Calculated properties

r2SCAN run on Hf4Ir7Si6 (Im-3m) finished: Ir-d PDOS at the Fermi energy = 0.1961 per eV per Ir atom